* reaction (CH$_{3}$)$_{3}$CNH$_{2}$* → CH$_{3}$C(CH$_{2}$)(CH$_{3}$)NH$_{2}$* + H* on Ru(0001) precovered with 1.3 hfac per nm², 1.59 nm² cell, hfac: hexafluoroacetylacetonate: harmonic transition-state theory on RPBE//rev-vdW-DF2 (remark: any barrier to entering the layer is left out; may be too fast, as any rise to the separated fragments isn't counted) decadic logarithm of the reactive sticking coefficient at 300 °C in the absence of blocking by the layer -6.9
* β-Si3N4(0001) with 6.0 OH and 6.0 NH per nm², after adsorbing 0.7 HF per nm², 1.50 nm² cell: r2SCAN+rVV10 (remark: the starting surface has a lower form) mean net atomic charge (Bader) of added F with 1 Si neighbours -0.88 e, average F-Si distance for added F with 1 bonded Si neighbors 1.595 angstrom
* uncoated GaN(10$\bar{1}$0) substrate, ordered monolayer of the sulfonic acid C6H6O3S (R-SO3H → RSO3* + H*, R = phenyl, H* on a surface anion), molecular coverage 4.06 nm⁻², 2 per periodic cell: rev-vdW-DF2 (remark: this kind of calculation missed its lab check; such tilts were far too large) average angle between the molecular tails and the surface normal 21.5 degrees
* an O vacancy with added 2 H near the interface of amorphous SiO2 on amorphous InGaZnO4 (model 2), 3.2 Å into the amorphous InGaZnO4 from interface 1: DFT-r2SCAN (remark: one site in one model; the defect moves or rebonds away from this site; a lower state of another sort isn't counted; an unsure charge correction; a lower structure may be missing; the passivant doesn't stay bonded at the defect; its depth differs with its charge; not checked against measurements) energy released on binding 2 free H atoms at constant charge +2 5.02 eV
* plasma-free ALD of Ni metal on Ni(111) by successive pulses of Ni(CH$_{2}$CHCH$_{2}$)$_{2}$, HI and H$_{2}$, doses: 10 Pa for 2 s then 100 Pa for 10 s then 100 Pa for 10 s, with 5 s purges: a mean-field microkinetic model on optB88-vdW//rev-vdW-DF2 (worse than guessing on published processes) (remark: this model missed its lab check; the model has no sink for the precursor's carbon, so any that stays limits growth; no growth of Ni, with solid C favoured; that may be false, as this functional puts deposition too far uphill) net GPC (Ni, 100 °C) 0.00 atoms/nm²
* wurtzite CdSe (#186), substitutional Bi impurity at the Se site: DD-RSH-CAM (remark: spin-orbit coupling matters here, and is left out; a charge may not be stable; an unsure finite-size correction; this method missed its lab check) transition level (5+/3+) above E$_{v}$ 0.16 eV, transition level (5+/3+) below E$_{c}$ 1.94 eV
* bare (111)-oriented copper surface, O atom (bonded to C and Ge, and to Cu of the surface; O-C 1.43 Å, O-Ge 1.87 Å, O-surface Cu 2.04 Å) of intact adsorbed Ge(OMe)4, surface concentration Γ = 1.14 nm⁻²: r2SCAN+rVV10 (remark: at best metastable, as a reacted form is lower) height z (z = 0 at the top heavy atom of the adsorbate-free surface) 2.1 angstrom
* amorphous In-Ga-Zn oxide (In:Ga:Zn = 4:2:3), Zn atom (neighbours O at 1.92, 2.00 and 2.06 Å; H at 1.64 Å; nearest metal Zn at 2.98 Å; 1.64 Å from the defect) at an O vacancy holding one H (charge -1; as H on metal; the missing O was bonded to 2 In and 2 Zn; nearest metals In at 1.7 Å, In at 2.1 Å, Zn at 2.3 Å, Zn at 2.3 Å and In at 3.2 Å): r2SCAN ΔSCF (remark: not checked against measurements; a learned potential made the glass; metals trap two of the electrons, and in HSE06 such forms are almost never as stable as charge +1; without the cell's charged background, about 0.2 eV higher per unit of positive charge) ΔE$_{B}$(Zn 2p) with respect to the pristine-film Zn average -0.01 eV
* gaseous GaHEt2, name: diethylhydridogallium: G0W0@ωB97X-D3(BJ)//ωB97X-D3(BJ) binding energy of occupied level 1, counted from the highest, with levels of like energy grouped 9.4 eV
* the gas-phase silylation ReF6 + Si2H6 → Re(SiH3)F5 + SiH3F: CCSD(T)//ωB97X-D3(BJ) (remark: not checked against measurements; strong spin-orbit coupling is left out) Δ$_{r}$H(298 K) -92.8 kJ mol⁻¹
* MoBr$_{4}$ on the Si-terminated tetragonal MoSi$_{2}$(112) surface at an initial Br coverage of 6.5 atoms/nm², A = 1.24 nm²: RPBE//rev-vdW-DF2 (remark: the layer has a lower arrangement that the search missed; a rough estimate, and no saddle; the path's top lies elsewhere) energy barrier for the molecule to penetrate the adlayer, relative to the gas phase 4.33 eV
* H-terminated Si(100)-(2×1) (initially one H per dimer atom) with 0.8 H atoms per nm² replaced by Br, recoil ejection of SiBr from the surface, whole SiBr group kicked along the outward surface normal, 3 Si–Si bonds to the surface, group's Si atom 2.08 Å below the topmost atom, 1.18 nm² cell, 0 K: r2SCAN+rVV10 on r2SCAN geometries (remark: the same calculation in r2SCAN missed its lab check on differences between elements' cohesive energies) unrelaxed removal energy of neutral SiBr (all atoms fixed) 6.65 eV
* O vacancy with added 2 H near the interface of SiO2 on Si0.75Ge0.25(001) strained to Si, 0.3 Å from interface 1 on the Si$_{0.75}$Ge$_{0.25}$ side: DFT-HSE06 (remark: one site in one model) spin-only total magnetic moment of the supercell, charge state +1 1 μB, highest Hirshfeld atomic spin density, on Si, q = +1 0.47 μB
* reaction Mo(PhMe)2* → Mo(PhMe)* + PhMe* on Mo(110) precovered with 9.1 NH per nm², A = 1.75 nm²: RPBE//rev-vdW-DF2 (remark: the layer has a lower arrangement that the search missed; the path may rise further; only an estimate, as no saddle converged; the reactant is unbound in this method, so this means little) activation energy from the adsorbed reactant 0.57 eV
* pristine hexagonal La$_{2}$O$_{3}$(0001), Hf atom (bonded to 4 N, and to O of the surface) of intact adsorbed Hf(NMe2)4, surface concentration Γ = 0.83 nm⁻²: HSE06 ΔSCF on r2SCAN+rVV10 geometries (remark: not checked against measurements; a little less sure, as it converged slowly; less sure for a transition metal in a compound) Hf 4f7/2 CLS (reference: Hf bonded to 4 N in gas-phase TDMAHf) -0.24 eV
* CO$_{2}$(ads) → CO(ads) + O(ads) on the Rh(100) surface: harmonic transition-state theory on RPBE//rev-vdW-DF2 (remark: the reactant is unbound in this method, so this means little) log10 k$_{f}$(200 °C) in s⁻¹ 11.5, log10 k$_{f}$(300 °C) in s⁻¹ 11.9, log10 k$_{f}$(400 °C) in s⁻¹ 12.1